Calculated properties

formula, space group, case, experiment, theory, remark, E_surf [J/m^2]
ScGa, "Pm-3m, cubic", "(110) slab, 14.2 Å film", -, GGA-PBE, -, 1.14
ScInAlN3, "P3m1, trigonal", "(11-20) slab, 9.4 Å film", -, GGA-PBE, -, 1.83
MgZnO2, P3m1, "(11-20) surface, 9.9 Å film", -, PBE+D3(BJ), doubtful: it includes the strain energy of another functional's geometry, 1.39
Ga2AlSb3, "I-4m2, tetragonal", "(100) slab, 8.8 Å film", -, PBE+D4, doubtful: it includes the strain energy of another functional's geometry, 0.69
Cd2As3I, C2/c, "(001) surface, 11.7 Å film", -, GGA-PBEsol, -, 0.58
alpha-Co, "P63/mmc, hexagonal", "(10-10) slab, 12.8 Å film", "Co (β (HCP), P63/mmc): mean surface energy 2.1 J/m²", EAM (force field), -, 2.41
Sr2InSbN4, "C2/m, monoclinic", "(100) slab, 5.8 Å film", -, WC, doubtful: it includes the strain energy of another functional's geometry, 2.00
NiAuCu2In2, P3m1, "(11-20) surface, 4.4 Å film", -, LDA, doubtful: it includes the strain energy of another functional's geometry, 1.35
LaCu2Ge2, "I4/mmm, tetragonal", "(100) slab, 4.2 Å film", -, GGA-PBE, -, 1.19
CoCuAl2, "Pmn21, orthorhombic", "(100) slab, 4.1 Å film", -, GGA-PBE, doubtful: it includes the strain energy of another functional's geometry, 1.31
ilmenite-type MgSnO3, R-3, "(0001) surface, 9.4 Å film", -, rigid-ion Morse (force field), -, 0.99
InGaSb2, P3m1, "(11-20) surface, 6.8 Å film", -, GGA-PBE, -, 0.33
D022 VPd3, -, "(100) slab, 7.6 Å film", -, WC, doubtful, 2.27
Fe3Si, Fm-3m, "(110) surface, 5.9 Å film", -, GGA-PBEsol, -, 2.59
iridarsenite (IrAs2), -, "(001) slab, 8.5 Å film", -, GGA-PBEsol, -, 1.36
CoPtGeSi, P21, "(001) surface, 5.5 Å film", -, MACE-MPA-0 (machine-learned potential), -, 0.90
TiSnSe4, "Imma, orthorhombic", "(110) slab, 10.6 Å film", -, r²SCAN, doubtful: it includes the strain energy of another functional's geometry, 0.23
TiN, -, "(001) slab, 10.6 Å film", -, GGA-PBE, -, 1.26
In3Ga2AlP6, "C2, monoclinic", "(100) slab, 12.0 Å film", -, GGA-PBE, doubtful: it includes the strain energy of another functional's geometry, 0.66
HfMoP2, "Imm2, orthorhombic", "(010) slab, 5.1 Å film", -, GGA-PBE, -, 2.29
ordered In0.5Ga0.5N, "Pmn21, orthorhombic", "(100) slab, 5.1 Å film", -, GGA-PBE, -, 1.35
ScAlN2, I41/amd, "(001) surface, 8.4 Å film", -, RPBE, doubtful: it includes the strain energy of another functional's geometry, 1.08
TiTaS2, "Imm2, orthorhombic", "(100) slab, 9.8 Å film", -, PET-MAD-S 1.6 (machine-learned potential), -, 1.48
LiBiO3, "R-3c, rhombohedral", "(11-20) slab, 5.4 Å film", -, GGA-PBEsol, -, 1.04